DFT results

Compound  Theory  Remark  Rate per path of hopping on the terrace (25 °C) [s⁻¹]  Rate per path of hopping on the terrace (100 °C) [s⁻¹]  Rate per path of hopping on the terrace (250 °C) [s⁻¹]  Rate per path of hopping on the terrace (400 °C) [s⁻¹]
single Pd adatom at a close-packed step of Ag(100)  transition-state theory on PBEsol with r2SCAN+rVV10's prefactor  the same calculation in r2SCAN+rVV10 missed its lab check on barriers  0.0059  5.3  12000  910000